First-principles data

At the PBEsol level, a (100) film of PdTa8 (about 10 Å thick, with titanium in place of the outermost tantalum) shows an E_vac − EF of 3.37 eV.
At the PBEsol level, the (110) surface of Sc3AuGa2 in P4/mmm (4.8 Å film) shows an E_vac − EF of 3.86 eV.
According to rMS-RPBEl, the (110) surface of TaPd2Cu in P4/mmm (8.0 Å film) has an E_vac − EF of 4.34 eV.
At the HSE06 level, the (110) face of Sb2Sr in P2_1/m (9.5 Å thin film) shows an E_vac − EF of 4.27 eV.
At the HSE12s level, the (0001) surface of Ru6Pt in R-3m (15.4 Å film) shows an E_vac − EF of 5.05 eV.
At the HSE06 level, the (100) face of Fe2Pd8Sb in C2/m (20.0 Å thin film) shows an E_vac − EF of 4.26 eV.
According to HSE06, the (100) face of Al2CuNiRu in I4mm (4.4 Å thin film) has an E_vac − EF of 3.97 eV.
According to vdW-DF-cx, the (100) face of MoSi2-type AlAu2 in I4/mmm (10.0 Å thin film) has an E_vac − EF of 4.48 eV.
According to r2SCAN+SOC, the (10-10) face of La6RuSn2 in P-62m (21.8 Å thin film) has an E_vac − EF of 2.43 eV.
At the PBEsol level, a (001) film of HfCoAl2 (about 13 Å thick (on the ordered crystal's own axes), with Sn for the outermost Al) shows an E_vac − EF of 4.44 eV.
According to r2SCAN, the (110) surface of Sc5Pd4Al in P4/mmm (9.3 Å film) has an E_vac − EF of 3.65 eV.
At the r2SCAN level, a (001) film of La2Ni3Si2 (thickness ≈ 12 Å, indices referred to the ordered cell, Cu substituted for the outermost Ni) shows an E_vac − EF of 3.66 eV.
According to r2SCAN, the (110) face of AlPtY2 in P4/mmm (10.0 Å thin film) has an E_vac − EF of 3.53 eV.
According to r2SCAN+D3(BJ), a sheet of Hf2PSe2 in R-3m (1 layer) (remark: doubtful) has an E_vac − EF of 5.19 eV.
According to WC, the (110) face of In2TaTi3 in P4/mmm (4.6 Å thin film) has an E_vac − EF of 4.21 eV.
According to PBEsol, the (101) face of CuFe2Zr3 in P4/mmm (8.9 Å thin film) has an E_vac − EF of 3.80 eV.
At the r2SCAN level, the (11-20) surface of Sc6BiO12 in R-3 (9.4 Å film) shows an E_vac − EF of 5.79 eV.
According to r2SCAN, the (11-20) face of CoNi3Pd3 in R3m (3.9 Å thin film) has an E_vac − EF of 4.51 eV.
According to WC, Cd substituting for Ga (next to 1 Ga and 3 Te) in a sheet of Ga2TeS (1 in 18) (remark: doubtful) has an E_vac − EF of 4.81 eV.
At the PBEsol level, the (101) face of Al2InTi3 in P4/mmm (8.4 Å thin film) shows an E_vac − EF of 3.90 eV.
At the r2SCAN+SOC level, the (110) face of Ba2GaSr in P4/mmm (14.5 Å thin film) shows an E_vac − EF of 2.54 eV.
According to HSE06, the (11-20) face of GeNi3PdSi in P3m1 (5.9 Å thin film) has an E_vac − EF of 4.78 eV.
According to vdW-DF2, the (010) face of RuTa5 in Cmmm (13.7 Å thin film) has an E_vac − EF of 4.92 eV.
According to HSE12s, a (101) film of BaIn3Sr2 (approximately 8 Å thick, {310} in cubic notation, with thallium replacing the outermost indium) (remark: doubtful) has an E_vac − EF of 2.90 eV.